amorphous SiO2 with 4.1 OH per nm², Mo(CO)6 adsorbed on a full inhibitor layer of trimethoxy(propyl)silane (bound by Si(nPr)(OMe)3 + H* → SiC5H13O2* + CH4O; 2.8 per nm²), 1.45 nm² cell by optB88-vdW//r²SCAN+rVV10 (remark: not checked against measurements; one patch of a glass that a learned potential made; the slab has a lower form) => molecular adsorption energy (negative if bound) -0.65 eV
β-Si3N4(0001) surface with OH and NH densities of 6.0 and 6.0 nm⁻², respectively, H2 adsorbed on a full inhibitor layer of bis(dimethylamino)dimethylsilane (bound by SiMe2(NMe2)2 + H* → SiC4H12N* + C2H7N; 2.0 per nm²), 1.50 nm² supercell by optB88-vdW//r²SCAN+rVV10 (remark: r2SCAN+rVV10 missed its lab check on layers' densities and losses; the slab has a lower form) => molecular adsorption energy (negative if bound) -0.06 eV
clean W(110) surface, pentakis(dimethylamido)tantalum adsorbed on a full inhibitor layer of (dimethylamino)trimethylsilane (bound by SiMe3(NMe2) → SiC5H14N* + ½ H2; 2.0 per nm²), 1.48 nm² supercell by optB88-vdW//r²SCAN+rVV10 (remark: not checked against measurements) => molecular adsorption energy (negative if bound) -0.85 eV
clean Ru(0001) surface, p-toluidine adsorbed, 1.01 nm² supercell by RPBE//r²SCAN+rVV10 (remark: not checked against measurements) => molecular adsorption energy (negative if bound) -0.76 eV
clean TiN(100), tricarbonyl(trimethylenemethane)ruthenium adsorbed on a full inhibitor layer of thiophene (bound by thiophene → C4H3S* + ½ H2; 3.9 per nm²), 1.78 nm² supercell by optB88-vdW//r²SCAN+rVV10 (remark: not checked against measurements) => molecular adsorption energy (negative if bound) -0.86 eV
clean Cu(111) surface, tetrakis(dimethylamido)hafnium adsorbed on a full inhibitor layer of 1,2,4-triazole (bound by triazole → C2H2N3* + ½ H2; 5.4 per nm²), less one molecule per cell,, 1.48 nm² supercell by optB88-vdW//r²SCAN+rVV10 (remark: not checked against measurements; a better pose may have been missed; the inhibitors move aside, over an unknown barrier) => molecular adsorption energy (negative if bound) -1.66 eV
a-Al2O3 with an OH site density of 7.2 sites/nm², trichloro(cyclopentadienyl)hafnium adsorbed, 1.11 nm² supercell by optB88-vdW//r²SCAN+rVV10 (remark: not checked against measurements; includes a surface proton's move; one patch of a glass that a learned potential made; the slab has a lower form) => molecular adsorption energy (negative if bound) -1.84 eV
native oxide of tungsten, modeled as amorphous WO3 with 4.1 OH per nm², (1,3-cyclohexadiene)(p-cymene)ruthenium adsorbed, 1.46 nm² supercell by HSE06-D3(BJ)//r²SCAN+rVV10 (remark: not checked against measurements; an electron probably moves on adsorption; its electronic state is in doubt; one patch of a glass that a learned potential made; the adsorbed molecule is an ion) => molecular adsorption energy (negative if bound) -1.24 eV
bare Pt(111), ethanol adsorbed, 1.07 nm² cell by rev-vdW-DF2//r²SCAN+rVV10 (remark: this method missed its lab check on desorption; its electronic state is in doubt) => molecular adsorption energy (negative if bound) -0.64 eV
bare Mo(110), pentanenitrile adsorbed, 1.12 nm² cell by r²SCAN+rVV10 => molecular adsorption energy (negative if bound) -3.76 eV
a-TiO2 with an OH site density of 4.1 sites/nm², TiCl4 adsorbed on a full inhibitor layer of butanethiol (bound by BuSH + OH* → C4H9S* + H2O; 2.7 per nm²), 1.46 nm² supercell by ωB97M-V//r²SCAN+rVV10 (remark: not checked against measurements; one patch of a glass that a learned potential made) => molecular adsorption energy (negative if bound) -1.70 eV
Si(100) (2×1) reconstructed surface with every dimer atom capped by one H, bis(ethylbenzene)molybdenum adsorbed, 1.18 nm² supercell by r²SCAN+rVV10 (remark: not checked against measurements; a structure isn't fully relaxed; an electron probably moves on adsorption; crowded by its periodic images) => molecular adsorption energy (negative if bound) -0.73 eV
a-Ta2O5 with an OH site density of 4.7 sites/nm², bis(ethylbenzene)molybdenum adsorbed, 1.27 nm² supercell by r²SCAN+rVV10 (remark: not checked against measurements; crowded by its periodic images; one patch of a glass that a learned potential made; the slab has a lower form) => molecular adsorption energy (negative if bound) -1.41 eV
clean Co(0001) surface, MoO2Cl2 adsorbed on a full inhibitor layer of acetylacetone (enol) (bound by Hacac → C5H7O2* + ½ H2; 2.7 per nm²), 1.47 nm² supercell by r²SCAN+rVV10 (remark: not checked against measurements; the adsorbed precursor is ionized, so this holds only at about one per cell) => molecular adsorption energy (negative if bound) -0.73 eV
amorphous HfO2 with 6.7 OH per nm², bis(cyclopentadienyl)dimethylhafnium adsorbed on a full inhibitor layer of acetic acid (bound by AcOH + OH* → C2H3O2* + H2O; 6.7 per nm²), less one molecule per cell,, 1.19 nm² cell by ωB97M-V//r²SCAN+rVV10 (remark: not checked against measurements; one patch of a glass that a learned potential made) => molecular adsorption energy (negative if bound) -0.86 eV
Cu2O(100) with 5.6 bridging OH per nm² (a model of copper's native oxide), carrying the product of Ru(EtCp)2 → C14H17Ru* + H* (by C-H scission, and then H2O leaves to the gas, taking the surface's OH with it), H2 adsorbed, 1.43 nm² supercell by optB88-vdW//r²SCAN+rVV10 (remark: not checked against measurements; the precursor's own reaction is doubtful; the reference surface relaxed to a lower form) => molecular adsorption energy (negative if bound) -0.13 eV
Si0.5Ge0.5(100)-(2×1):Cl (1 Cl per dimer atom), B2H6 adsorbed, 1.22 nm² supercell by HSE06-D3(BJ)//r²SCAN+rVV10 (remark: not checked against measurements; one random arrangement of the alloy) => molecular adsorption energy (negative if bound) -0.21 eV
AlN(0001) with a mixed 3:1 NH2:NH3 termination, one group on every top Al atom, Mo(CO)6 adsorbed, 1.00 nm² supercell by HSE06-D3(BJ)//r²SCAN+rVV10 (remark: not checked against measurements; the polar slab has an unscreened field) => molecular adsorption energy (negative if bound) -0.48 eV
wurtzite CoO(0001) with 5.7 bridging OH per nm² (a model of native cobalt oxide), HfCl4 adsorbed on a full inhibitor layer of aniline (bound by aniline + OH* → C6H6N* + H2O; 3.6 per nm²), 1.40 nm² supercell by HSE06-D3(BJ)//r²SCAN+rVV10 (remark: not checked against measurements; includes a rearrangement of the surface) => molecular adsorption energy (negative if bound) -2.67 eV
NiSi(010) without adsorbates, in the Pnma convention that takes b as the shortest axis, RuO4 adsorbed, 1.13 nm² supercell by RPBE//r²SCAN+rVV10 (remark: not checked against measurements; the adsorbed molecule has a nearly broken bond; the slab has a lower form) => molecular adsorption energy (negative if bound) -5.22 eV